Calculated properties

Task: estimate the GGA-PBEsol result for vacancy-assisted diffusion of substitutional In on Ti sites in C54 titanium disilicide (path: the lowest for long-range travel along one line) (remark: a rival form or path lies close; not checked against measurements).
Answer: Em(ΔV/V0 = -1.5%, hydrostatic strain) 4.252 eV, Em(ΔV/V0 = +1.5%, hydrostatic strain) 4.002 eV, migration energy at -2% biaxial strain in the (001) plane 4.373 eV, migration energy at +2% biaxial strain in the (001) plane 3.779 eV, activation energy for migration with uniaxial stress along [100] giving -1% strain 4.176 eV and activation energy for migration with uniaxial stress along [100] giving +1% strain 4.058 eV